Within HSE06 hybrid DFT, an Al atom occupying a Zr lattice site in ZrHfO<sub>4</sub> (space group #7) (spin state with total moment 1 μB for defect charge 0 and 0 μB for defect charge -1) (remark: the same atoms are lower as another defect; from an extrapolated curve; such barriers missed their lab check, and real ones can be far lower) is found to have a Marcus barrier for conduction-band electron capture by the 0 charge state of 1.81 eV.
Within LDA on r2SCAN+rVV10 geometries, (0001)-oriented wurtzite AlN between shorted (111)-oriented platinum electrodes (8 cation planes thick, fcc Pt strained to fit the film, abrupt single-domain model, with 1 N added for each outermost cation at its top interface, polarized toward the top interface) (remark: not checked against measurements; an electrode reconstructed; an electrode reconstructed in the reference capacitor; includes any change in the interface's reconstruction) is found to have a nitrogen addition energy measured from the stoichiometric interface, with an uncorrected N<sub>2</sub> reference at 0 K of 0.60 eV per N added.
Pb_Ga in free-standing monolayer GaSe was studied in r2SCAN+rVV10 (remark: such values missed their lab check), where its (+1/0) CTL above the VBM equals 1.18 eV, its (+1/0) CTL below the CBM equals 1.41 eV, its vacuum-referenced (+1/0) charge transition level equals -4.90 eV, its (0/−1) CTL above the VBM equals 1.85 eV, its (0/−1) CTL below the CBM equals 0.74 eV and its vacuum-referenced (0/-1) charge transition level equals -4.23 eV.
A Zn atom (bonded to 4 O; 2.51 Å from the defect) at an O vacancy with one H 4.2 Å away (charge +1; as H on metal; the missing O was bonded to 3 In and 1 Zn; the metals nearest to the vacant site are In at 2.0 Å, In at 2.3 Å, In at 2.5 Å, Zn at 2.6 Å and Zn at 2.6 Å) in amorphous In-Zn oxide (In:Zn = 1:1) was studied in LAK on r2SCAN geometries (remark: such values missed their lab check; a learned potential made the glass), where its C_Q (e²qQ/h) of ⁶⁷Zn equals 40.9 MHz.
an O vacancy with added F near the interface of monoclinic HfO2(001) on amorphous SiO2 (0.8 Å into the monoclinic HfO2 from interface 2) was studied in HSE06 hybrid DFT (remark: one site in one model; includes a wider rearrangement of the stack; not checked against measurements), where its F binding energy at fixed charge state q = -1 (free-atom reference, positive = bound) equals 6.39 eV and its binding energy (positive if bound) relative to a free F atom (Fermi level at the CBM of monoclinic HfO2) equals 6.39 eV.
Within HSE06 on r2SCAN geometries, a Zn atom (bonded to 4 O; 3.72 Å from the defect) at an O vacancy (charge 0; the missing O was bonded to 1 Ga and 3 Zn; nearest metals Ga at 1.6 Å, Zn at 1.7 Å, Zn at 1.8 Å, Zn at 2.7 Å and Zn at 3.0 Å) in amorphous In-Ga-Zn-O (In:Ga:Zn = 1:3:6) (remark: such values missed their lab check; a learned potential made the glass; the sign means little, as η is near 1) is found to have a C_Q (e²qQ/h) of ⁶⁷Zn of -19.7 MHz.
A surface Cu atom (bonded to 8 Cu, and to Ru of the adsorbate; level with the adsorbate-free surface's top heavy atom; one of 3 alike) beside intact adsorbed Ru(EtCp)2 on uncovered (100) face of copper (adsorption density 0.99 nm⁻²) was studied in r2SCAN on r2SCAN+rVV10 geometries (remark: partly dissociated, with a bond stretched by over 18%), where its Cu Bader charge (ground state) equals 0.05 e and its Cu Bader charge (core-hole state, incl. hole charge) equals 0.55 e.
Within CCSD(T)//ωB97X-D3(BJ), the silylation channel of the gas-phase MoF<sub>5</sub> + SiH<sub>2</sub>Cl<sub>2</sub> reaction leading to Mo(SiHCl<sub>2</sub>)F<sub>4</sub> + HF (remark: not checked against measurements; its basis overbinds saddles with such heavy atoms, so the barrier is probably too low) is found to have an enthalpy of activation at 298 K (doublet pathway, from separated reactants) of 146.1 kJ/mol.